First-principles data

crystal & system & theory & remark & result \\
\hline
beta-trisilicon tetranitride & Si$_\text{N}$, q = +2, C1 with pseudo-C3 symmetry & PBEsol at r2SCAN's lattice & - & bond length r(Si–N) in the defect centre 1.899 Å \\
amorphous SiO$_{2}$ with 4.1 OH groups/nm² & Si atom (in a molecule with no bond to the surface; bonded to N and 3 C) of intact adsorbed SiMe3(NMe2), 0.69 nm⁻² coverage & r2SCAN+rVV10 & one small patch, and a learned potential made the glass; the surface is metastable, as it has a lower form & bond distance R(Si–N) 1.80 Å; minimum Si–C bond length 1.86 Å; length of the longest silicon–carbon bond 1.87 Å; height above the topmost non-hydrogen atom of the adsorbate-free surface 0.6 Å \\
bare monoclinic-phase HfO$_{2}$ (-111) substrate & Si atom (bonded to N and 3 C) of intact adsorbed SiMe3(NMe2), 0.76 nm⁻² coverage & r2SCAN+rVV10 & - & bond distance R(Si–N) 1.82 Å; minimum Si–C bond length 1.86 Å; length of the longest silicon–carbon bond 1.88 Å; height above the topmost non-hydrogen atom of the adsorbate-free surface 2.6 Å \\